Simulation summary

aqueous scission of the Si-Si bond in Si(OH)F-Si by HF together with H3O⁺ on the edge of a 10-atom silicon cage terminated with H, a cluster model of Si (100), explicit solvation by 3 extra waters, 1 molar etchant in preassociated form, associative channel
functional: B3LYP-D4/C-PCM
remark: this method missed its lab check
Gibbs energy rise at 25 °C (between the two points that set ωB97M-V's barrier): 111.6 kJ/mol

aqueous oxidation of the Si-Si bond of SiF3-SiH2PH2 (a cluster model of phosphorus-doped silicon) by peracetic acid, 3 extra explicit H2O, [etchant] = 1 M, multistep oxidation pathway
functional: B3LYP-D4/C-PCM
remark: this method missed its lab check
Gibbs energy rise at 25 °C (between the two points that set ωB97M-V's barrier): 30.0 kJ/mol

acid-mediated hydrolysis of the silicon–fluorine bond by aqueous H3O⁺ on a halogen-etched silicon surface modeled as a Si(SiH3)3–F cluster, 1 M etchant, +2 explicit H2O, direct reaction, no adduct formed
functional: B3LYP-D4/C-PCM
remark: this method missed its lab check; probably too high, as the hydronium must stay beside the bond
Gibbs energy rise at 25 °C (between the two points that set ωB97M-V's barrier): 83.2 kJ/mol

Ge–Ge bond oxidation in GeH(GeH3)2-GeH3 (a germanium cluster model) by H2SO5 in aqueous solution, microsolvated by 3 additional waters, 1 M etchant with its components preassociated, oxidation in a single step
functional: B3LYP-D4/C-PCM
remark: this method missed its lab check; B3LYP-D4 and ωB97M-V disagree, so the saddle may be misplaced; ωB97M-V's barriers for Ge and SiGe are far above those from measured etch rates
Gibbs energy rise at 25 °C (between the two points that set ωB97M-V's barrier): 109.0 kJ/mol

aqueous In(OH)2(H2O)-AsH2 + HF reaction (In–As cleavage, InAs cluster model), 2 additional explicit waters, etchant concentration 1 mol/L, via initial coordination of the entering group to the metal
functional: B3LYP-D4/C-PCM
remark: this method missed its lab check; the metal has fewer neighbors than in many solids, so may react far more easily than its film; the metal may hold too few waters; ωB97M-V's barriers on metals are below measured ones
Gibbs energy rise at 25 °C (between the two points that set ωB97M-V's barrier): 99.9 kJ/mol

Si-Cl bond scission by HF in the halogen-etched Si model cluster Si(SiH3)3-Cl in water, 6 extra explicit H2O, [etchant] = 1 M, associative pathway
functional: B3LYP-D4/C-PCM
remark: this method missed its lab check; rough, as its top isn't a saddle
Gibbs energy rise at 25 °C (between the two points that set ωB97M-V's barrier): 38.2 kJ/mol

aqueous cleavage of the Si-H bond of SiH(NH2)2-H (a cluster model of hydrogen-rich nitride or polysilazane) by F⁻, 3 extra explicit H2O, [etchant] = 1 M, associative pathway
functional: B3LYP-D4/C-PCM
remark: this method missed its lab check
Gibbs energy rise at 25 °C (between the two points that set ωB97M-V's barrier): 89.0 kJ/mol

the aqueous cleavage of the Si-Ge bond of Si(OH)2F-GeH3 (a cluster model of SiGe) by OH⁻, 3 further explicit waters, etchant at 1 mol/L, associative path
functional: B3LYP-D4/C-PCM
remark: this method missed its lab check; ωB97M-V's barriers for Ge and SiGe are far above those from measured etch rates
Gibbs energy rise at 25 °C (between the two points that set ωB97M-V's barrier): 56.2 kJ/mol

aqueous-phase Si–F scission of Si(OH)3-F by the OH⁻ ion, 6 extra explicit H2O, [etchant] = 1 M, associative pathway
functional: B3LYP-D4/C-PCM
remark: this method missed its lab check
Gibbs energy rise at 25 °C (between the two points that set ωB97M-V's barrier): 67.8 kJ/mol

Ga-Sb bond breaking by OH⁻(aq) in GaSb modeled as a GaCl2(H2O)-SbH2 cluster, 1 M etchant, +3 explicit H2O, hydrolytic cleavage
functional: B3LYP-D4/C-PCM
remark: this method missed its lab check; the metal has fewer neighbors than in many solids, so may react far more easily than its film; the metal may hold too few waters; ωB97M-V's barriers on metals are below measured ones
Gibbs energy rise at 25 °C (between the two points that set ωB97M-V's barrier): 116.4 kJ/mol

the aqueous cleavage of the Si-O bond of Si(OSiH3)(OH)F-OSiH3 (a cluster model of SiO2) by water (helped by NH3), 3 further explicit waters, etchant at 1 mol/L, associative path
functional: B3LYP-D4/C-PCM
remark: this method missed its lab check
Gibbs energy rise at 25 °C (between the two points that set ωB97M-V's barrier): 50.5 kJ/mol

the aqueous cleavage of the Si-N bond of SiF3-NHSiH3 (a cluster model of silicon nitride) by water, 6 further explicit waters, in pure water, associative path
functional: B3LYP-D4/C-PCM
remark: this method missed its lab check; rough, as its top isn't a saddle; ωB97M-V's Si-N barriers are far below those from measured etch rates
Gibbs energy rise at 25 °C (between the two points that set ωB97M-V's barrier): 19.6 kJ/mol

water attack with NH3 assistance cleaving the Si–O bond in Si(OH)2–O of the cyclic SiO2 model Si(OH)2O(SiH2O)3, aqueous, 3 extra explicit H2O, [etchant] = 1 M, associative pathway
functional: B3LYP-D4/C-PCM
remark: this method missed its lab check
Gibbs energy rise at 25 °C (between the two points that set ωB97M-V's barrier): 65.2 kJ/mol

water-only wet etch step on an oxidized Sn nitride surface (cluster SnF3-NHSn(OH)3, Sn-N bond hydrolyzed), microsolvated by 3 additional waters, hydrolysis in pure water
functional: B3LYP-D4/C-PCM
remark: this method missed its lab check; the metal has fewer neighbors than in many solids, so may react far more easily than its film; the metal may hold too few waters; ωB97M-V's barriers on metals are below measured ones; forms with a further bridge, which can be much lower, were left out
Gibbs energy rise at 25 °C (between the two points that set ωB97M-V's barrier): 89.1 kJ/mol

aqueous cleavage of the Si-O bond of Si(OH)3-OH by water (helped by NH4⁺), 3 extra explicit H2O, [etchant] = 1 M, associative pathway
functional: B3LYP-D4/C-PCM
remark: this method missed its lab check
Gibbs energy rise at 25 °C (between the two points that set ωB97M-V's barrier): 91.3 kJ/mol

aqueous Al(OH)2(H2O)-NHAl(OH)2(H2O) + HBr reaction (Al–N cleavage, AlN cluster model), pathway with the new ligand coordinating to the metal first, 3 additional explicit waters, preformed etchant complex at 1 mol/L
functional: B3LYP-D4/C-PCM
remark: this method missed its lab check; the metal has fewer neighbors than in many solids, so may react far more easily than its film; the metal may hold too few waters; ωB97M-V's barriers on metals are below measured ones; forms with a further bridge, which can be much lower, were left out
Gibbs energy rise at 25 °C (between the two points that set ωB97M-V's barrier): 75.8 kJ/mol